Calculated properties

(110) Al2MnNi surface [P4/mmm], 7.9 Å thick film by r²SCAN -> γ_surf 1.7 J/m^2
(100) rutile-type O2Si surface, 10.5 Å thick film by LDA (remark: doubtful: it includes the strain energy of another functional's geometry) -> γ_surf 1.7 J/m^2; vs observed: O2Si (phase not stated): mean surface energy 0.2577 J/m² (powder, filler surface in air, sum of dispersion and polar components, gravimetric wetting measurement)
(10-10) LaY surface [R-3m], 6.4 Å thick film by GGA-PBE -> γ_surf 0.9 J/m^2
TaMo2 [Fmmm], (100) surface, 7.9 Å film by r2SCAN+SOC (remark: doubtful: it includes the strain energy of another functional's geometry) -> γ_surf 3.6 J/m^2
(100) ordered Ga0.5Al0.5N surface [Pmn2_1], 4.8 Å thick film by GGA-PBE -> γ_surf 2.0 J/m^2
(100) PdPtSi2 surface [Pmn2_1], 3.5 Å thick film by GGA-PBE (remark: doubtful: it includes the strain energy of another functional's geometry) -> γ_surf 1.2 J/m^2
Li2PdGa [F-43m], (110) surface, 10.6 Å film by LDA (remark: doubtful: it includes the strain energy of another functional's geometry) -> γ_surf 1.1 J/m^2
(010) Al3AsSb2 surface [Imm2], 19.1 Å thick film by r²SCAN -> γ_surf 0.7 J/m^2
(11-20) CNTaTi surface [R3m], 6.1 Å thick film by BLYP (remark: doubtful: it includes the strain energy of another functional's geometry) -> γ_surf 2.6 J/m^2
(100) O5TaV surface [Pmn2_1], 9.4 Å thick film by GGA-PBE -> γ_surf 0.6 J/m^2
(11-20) CIn2N surface [R-3m], 5.0 Å thick film by GGA-PBE -> γ_surf 1.2 J/m^2
(110) rutile O2Sn surface [P4_2/mnm], 6.7 Å thick film by LDA (remark: doubtful: it includes the strain energy of another functional's geometry) -> γ_surf 1.3 J/m^2
(100) Bi3Rb5Sr2 surface [I4/mmm], 11.7 Å thick film by GGA-PBEsol -> γ_surf 0.3 J/m^2
TiO2-II [Pbcn], (010) surface, 8.2 Å film by GGA-PBEsol -> γ_surf 1.0 J/m^2; vs observed: TiO2 (rutile, P42/mnm): mean surface energy 2.2 J/m² (calorimetry)
CdGa4As4S [R3m], (11-20) surface, 6.0 Å film by PET-OMat-S (machine-learned potential) -> γ_surf 0.5 J/m^2
GeSc2Te4 [I-4m2], (100) surface, 8.9 Å film by LDA (remark: doubtful: it includes the strain energy of another functional's geometry) -> γ_surf 0.4 J/m^2